First-principles data

Task: estimate the r2SCAN-D4//PBE0-D3(BJ) result for the gas-phase reaction BMe2(OMe) → BMe(OMe) + Me (remark: not checked against measurements).
Answer: bond dissociation enthalpy at 298 K 397.4 kJ mol⁻¹

Q: What does PBEsol on HSE06 geometries give for Mg_Si in c-elemental silicon (charge 0, spin 1, about C3v symmetry, nucleus: Si with 4 Si at 2.35 to 2.36 Å, 5.81 Å from the atom with the most spin, mean of 6 alike)?
A: The site spin magnetisation (Voronoi-cell integration) is 0.016 electrons.

Q: What does LAK on r2SCAN geometries give for an O atom (bonded to 3 In and 1 Ga; 2.43 Å from the defect) at interstitial H (charge -1; as H on metal; nearest metals Ga at 1.8 Å, In at 1.9 Å, In at 2.7 Å, Ga at 2.9 Å and Ga at 3.4 Å) in a-InGaO (In:Ga = 1:2) (remark: such values missed their lab check; a learned potential made the glass; usually not the lowest form at this charge)?
A: The oxygen-17 quadrupolar coupling C_Q is 1.54 MHz.

Task: estimate the r2SCAN ΔSCF on r2SCAN+rVV10 geometries result for a Mo atom (bonded to 5 Cl, and to 3 Ru of the surface) of intact adsorbed MoCl5 on pristine ruthenium (0001) substrate (surface concentration Γ = 0.99 nm⁻²) (remark: its lab check passed, but had no case like this; its calibration, in a metal, may not carry over; about the mean of a spin-split line; less sure for a transition metal in a compound).
Answer: Mo 3d5/2 BE (vs. E_F, one-point calibration to experiment) 228.50 eV

Task: estimate the RPBE on rescaled r2SCAN geometries result for a free-standing 1.76 nm thick (111) film of Rh in Fm-3m (8 atomic layers, with 8 H atoms/nm² adsorbed in an ordered layer on the top face, 300 K, current along [1-21]) (remark: not checked against measurements; functionals differ widely on its moments).
Answer: width-normalised Sharvin conductance G_Sh/W 37.8 G₀/nm, ballistic conductance per unit cross-sectional area 1.64 ×10¹⁵ S/m², specific ballistic conductance (G/A) divided by its bulk value 0.729 and fraction of bulk conductivity at the same constant scattering time 0.555

Task: estimate the r2SCAN+rVV10 result for the reaction SiH2Cl2(g) → SiHCl2* + H* (dissociative adsorption; SiHCl2 goes to the Sn atom and H to the Ge atom) at neighbouring atoms of two dimers in one row (bare Ge and bare Sn) on clean Ge(001)-(2×1) (cell cross-section 2.56 nm² parallel to the surface) (remark: this method missed its lab check on barriers).
Answer: activation barrier relative to the adsorbed state 0.53 eV, apparent barrier referenced to separated reactants 0.15 eV, reverse barrier height E_b,rev 1.19 eV and overall reaction barrier, maximum energy rise from any state to a subsequent state 0.53 eV

Task: estimate the rev-vdW-DF2 result for an adsorption layer of SiH on the (210) facet of TiSi (silicon termination, cell edges b < c < a) (0.97 nm² of surface per periodic cell) (remark: not checked against measurements; at best metastable in rev-vdW-DF2).
Answer: average formation energy per adsorbed species at 16.4 per square nanometre, relative to SiH4 and H2 in the gas phase -0.04 eV

Q: What does r2SCAN+rVV10//rev-vdW-DF2 give for the elementary step *Al(N(CH3)2)F2 → *Al(N(CH3)2)F + *F on NiAl(110) (Al/Ni-terminated) (remark: this method puts whole depositions too far uphill)?
A: The reaction energy for separately adsorbed reactants and products is 0.89 eV.

Q: What does transition-state theory on rev-vdW-DF2//r2SCAN+rVV10 give for bis(cyclopentadienyl)dihydridomolybdenum adsorbed on a full inhibitor layer of acetylacetone (enol) (bound by Hacac → C5H7O2* + ½ H2; 2.7 per nm²) on clean (110) surface of tungsten (cell footprint 1.48 nm²) (remark: not checked against measurements; with estimated vibrations)?
A: The log10(k_des/s⁻¹) for molecular desorption at 150 °C is 12.7.

Q: What does RPBE//rev-vdW-DF2 give for adsorbed AlH2 on Al-terminated θ-CuAl2(001) (remark: the same calculation in rev-vdW-DF2 missed its lab check)?
A: The reaction energy for formation from Al(s) and H2(g) is -0.11 eV.

Q: What does HSE06 on r2SCAN geometries give for a Ga atom (neighbours O at 1.85, 1.89, 1.92, 1.97 and 2.11 Å; nearest metal Ga at 2.91 Å; 4.99 Å from the defect) at an O vacancy (charge +1; the missing O was bonded to 1 In and 3 Ga; nearest metals Ga at 1.9 Å, Ga at 2.2 Å, Ga at 2.3 Å, In at 2.5 Å and Ga at 3.4 Å) in a-InGaO (In:Ga = 1:5) (remark: a learned potential made the glass; this form is never the stable one in HSE06)?
A: The l = 0 component of the spin population in the atom's PAW augmentation sphere is 0.005 electrons, the n_p↑ − n_p↓ within the atomic PAW sphere is 0.004 electrons and the atomic d spin population ρ_d within the PAW radius is 0.001 electrons.

Q: What does rev-vdW-DF2//PBE0-D3(BJ) give for the gas-phase reaction Al(N(CH3)2)(CH3)2 → AlH(CH3)2 + CH3NCH2 (remark: the same calculation in ωB97M-V missed its lab check)?
A: The molar reaction enthalpy at 298 K is 178.4 kJ mol⁻¹.

Q: What does HSE06 give for interstitial N in zinc-blende GaAs in F-43m (charge 0, spin 1/2, about C2v symmetry)?
A: The total spin population on the As atoms is 0.84 electrons, the total spin population on the Ga atoms is 0.09 electrons and the total spin population on the N atoms is 0.07 electrons.

Task: estimate the ωB97M-V//ωB97X-D3(BJ) result for the gas-phase ion-pair formation e⁻ + SiMe2Cl → SiMe2⁺ + Cl⁻ + e⁻ (remark: not checked against measurements).
Answer: thermochemical reaction threshold ΔE(0 K) 7.85 eV

Q: What does LAK ΔSCF on r2SCAN geometries give for an In atom (neighbours O at 2.08, 2.13, 2.14, 2.17, 2.23 and 2.27 Å; nearest metal Ga at 2.98 Å; 3.66 Å from the defect) at an O vacancy (charge +2; the missing O was bonded to 2 In and 1 Ga; nearest metals In at 2.1 Å, In at 2.4 Å, Ga at 2.6 Å, Ga at 3.6 Å and In at 3.7 Å) in a-InGaO (In:Ga = 1:1) (remark: not checked against measurements; a learned potential made the glass; includes a lasting rearrangement of the glass; without the cell's charged background, about 0.2 eV higher per unit of positive charge)?
A: The indium 3d core-level binding energy minus its mean value in the film without defects is -0.66 eV.

Task: estimate the RPBE result for 3-atom Rh nanocluster on adsorbate-free beta-Mo2N(001) (most stable cluster geometry obtained, surface reaction not included) (remark: the same calculation in r2SCAN+rVV10 missed its lab check; rests on an intact structure that is metastable against reacting with the surface).
Answer: island binding energy per atom with respect to well-separated adatoms (> 0 if bound) -0.19 eV, energy to remove one atom from the cluster as an isolated adatom 0.22 eV, formation energy per metal atom (reference: bulk metal) 0.58 eV and E_b/n relative to isolated gas-phase atoms (positive = bound) 4.40 eV

Q: What does harmonic transition-state theory on rev-vdW-DF2 give for the elementary step MoOCl2* → MoCl2* + O* on Si-terminated MoSi2(10-11) (hexagonal phase) (remark: this method missed its lab check on barriers; a bond is so stretched that an adsorbate may be little more than its pieces)?
A: The log10 of the reverse rate coefficient in s⁻¹ per surface site at 300 °C, for unit coverages of the reacting species is 4.7.

Q: What does LAK on r2SCAN geometries give for a Ga atom (bonded to 4 O at 1.81 to 1.92 Å) in a-In–Ga–Zn–O with cation ratio In:Ga:Zn = 4:2:3 (defect-free, melt-quenched sample 3) (remark: such values missed their lab check; a learned potential made the glass)?
A: The ⁷¹Ga quadrupole coupling constant (C_Q) is 16.4 MHz.

Q: What does r2SCAN give for the 9 non-hydroxyl O atoms (those within 4 Å of the defect) at interstitial H (charge -1; as a hydroxyl; nearest metals Zn at 2.2 Å, In at 2.4 Å, In at 2.6 Å, Ga at 2.7 Å and Zn at 3.2 Å) in a-In–Ga–Zn–O with cation ratio In:Ga:Zn = 4:1:1 (remark: not checked against measurements; a learned potential made the glass; the structure isn't a minimum in HSE06; metals trap two of the electrons, and in HSE06 such forms are almost never as stable as charge +1; includes a lasting rearrangement of the glass; without the cell's charged background, about 0.2 eV higher per unit of positive charge)?
A: The mean O 1s ΔBE (initial state, same atoms, defective minus defect-free) is 0.11 eV.

Q: What does RPBE//rev-vdW-DF2 give for the reaction Ir(CH2CHCH2)(CO)3* → Ir(CH2CHCH2)(CO)2* + CO* on Ir(111) (remark: it probably has a faster way to split)?
A: The E_TS − E(gas-phase reactant) is -1.80 eV.

Q: What does detailed balance with unit sticking on r2SCAN+rVV10//rev-vdW-DF2 give for Co(Me-amd)2 adsorbed on Co/Si-terminated CoSi(100) (Me-amd: N,N'-dimethylacetamidinate) (remark: the same calculation in rev-vdW-DF2 missed its lab check on binding energies; the energy of spin polarization is rev-vdW-DF2's; may be bound too weakly, as this method favours another spin; the slab's lower magnetic state isn't used)?
A: The log10(k_des/s⁻¹) at 200 °C is -28.3, the log10(k_des/s⁻¹) at 300 °C is -19.2 and the log10(k_des/s⁻¹) at 400 °C is -12.9.

Q: What does r2SCAN give for a Zn atom (neighbours O at 1.95, 1.97, 1.98, 2.16 and 2.34 Å; nearest metal Ga at 2.88 Å; 4.8 Å from the defect) at an O vacancy (charge +1; the missing O was bonded to 1 In, 1 Ga and 1 Zn; nearest metals Ga at 2.1 Å, In at 2.1 Å, Zn at 2.5 Å, Zn at 3.2 Å and Ga at 3.4 Å) in a-In–Ga–Zn–O with cation ratio In:Ga:Zn = 1:3:6 (remark: not checked against measurements; a learned potential made the glass; the isotropic part lacks core polarization; this form is never the stable one in HSE06)?
A: The zinc-67 isotropic hyperfine constant is 18.7 MHz, the smallest-magnitude principal component of the zinc-67 hyperfine interaction is 18.2 MHz, the intermediate-magnitude principal value of the ⁶⁷Zn hyperfine tensor is 18.4 MHz and the largest-magnitude principal value of the ⁶⁷Zn hyperfine tensor is 19.4 MHz.

Q: What does RPBE//rev-vdW-DF2 give for the reaction Ti(CH3)2Cp2* + H* → Ti(CH3)Cp2* + CH4* on Al-terminated Al3Ti(110) (remark: this method puts whole depositions too far uphill)?
A: The reaction energy for separately adsorbed reactants and products is -0.67 eV.

Task: estimate the ωB97M-V/SMD//B3LYP-D4 result for the aqueous cleavage of the Al-O bond of Al(OH)2(H2O)-OSi(OH)3 (a cluster model of a silicate of Al) by NH2OH (by its O) (1 M etchant, 3 more waters treated explicitly, bond from the metal to the incoming group forms first) (remark: this method missed its lab check; includes the metal's uptake of water; the metal may hold too few waters; forms with a further bridge, which can be much lower, were left out).
Answer: electronic energy of the product complex relative to the isolated reactants -75.5 kJ mol⁻¹

Q: What does HSE06 give for Sc6Pb5 in Ibam (r2SCAN structure, axes c < a < b)?
A: The product of bulk resistivity and electron mean free path for current along a, with constant mean free path is 43.8 ×10⁻¹⁶ Ω m², the (ρ₀λ)_b, constant mean free path is 43.4 ×10⁻¹⁶ Ω m², the ρ₀λ product along c (constant mean free path approximation) is 44.5 ×10⁻¹⁶ Ω m² and the ρλ (constant λ, from direction-averaged σ) is 43.9 ×10⁻¹⁶ Ω m².

Task: estimate the r2SCAN+rVV10 result for a parallel bilayer of SnS2 on GaS with its upper layer shifted 7/12 of the cell's long diagonal from AbbA AbC stacking (sites lettered from the bottom, anions in capitals, strained to a common lattice, AbbA BcA is at 1/3) (remark: not checked against measurements).
Answer: total-energy difference E_tot − E_tot(AbbA BcA) 10.71 meV per unit cell, interlayer separation measured between the facing planes of atoms 3.214 angstrom and electrostatic potential difference (vacuum above minus vacuum below) -3.6 mV

Task: estimate the r2SCAN+rVV10//rev-vdW-DF2 result for the decomposition CH2OH* → HCHO* + H* over Ni-terminated δ-Ni2Si(100), indexed with b < a < c (remark: not checked against measurements).
Answer: reaction energy for separately adsorbed reactants and products -0.07 eV

Q: What does HSE06 at r2SCAN's lattice give for F_O-C_O in monoclinic hafnium dioxide (defect charge +2, O site with CN = 3, C1 point symmetry)?
A: The C-O bond distance at the defect site is 1.448 angstrom and the average distance between the defect F atom and 3 neighboring Hf atoms is 2.205 angstrom.

Task: estimate the r2SCAN result for a Ga atom (bonded to 4 O; 4.00 Å from the defect) at interstitial H (charge +1; as a hydroxyl; nearest metals Ga at 2.3 Å, In at 2.8 Å, In at 2.9 Å, In at 3.2 Å and In at 3.3 Å) in amorphous InGaZnO4 of low density (5.53 g/cm³) (remark: not checked against measurements; a learned potential made the glass; without the cell's charged background, about 0.2 eV higher per unit of positive charge; with the core hole its sign may differ).
Answer: ΔE_B(Ga 1s, initial state) with respect to the pristine-film Ga average 0.06 eV and defect-induced initial-state shift in the Ga 1s binding energy of the same atom 0.11 eV

Task: estimate the r2SCAN + harmonic transition-state theory result for an O vacancy near the interface of monoclinic-phase HfO2(001) on an amorphous SiO2 layer (0.2 Å into the monoclinic HfO2 from interface 1, total charge 0, reaction: the O vacancy + H2 → 2 H on its cations) (remark: one path at one site in one model; only H's modes are counted; no tunnelling; not checked against measurements).
Answer: forward-rate isotope ratio, H over D, at T = 125 °C 1.7, forward-rate isotope ratio, H over D, at T = 400 °C 1.9, k_H/k_D for the reverse reaction at 125 °C 1.8 and k_H/k_D for the reverse reaction at 400 °C 1.6

Q: What does scalar-relativistic ωB97M-V give for a pair of neutral Sr and Pd atoms in vacuum (lowest electronic state obtained, classical binary collision, repulsive part of the potential only, energy in the centre-of-mass frame) (remark: not checked against measurements)?
A: The diffusion cross section at 100 eV is 4.64 Å², the diffusion cross section at 300 eV is 3.04 Å², the diffusion cross section at 1000 eV is 1.75 Å² and the diffusion cross section at 3000 eV is 0.914 Å².

Q: What does r2SCAN-D4/SMD//B3LYP-D4 with no outer waters and a literature proton hydration energy give for the aqueous equilibrium [Ta(HPO4)(OH)3(H2O)2] ⇌ [Ta(HPO4)(OH)4(H2O)]⁻ + H⁺ (ligand, in any protonation state: phosphate) (remark: the same calculation in ωB97M-V/SMD missed its lab check; the method's mean absolute error on like measurements is 4.0 log units)?
A: The ionisation constant pKa at 25 °C is 1.2.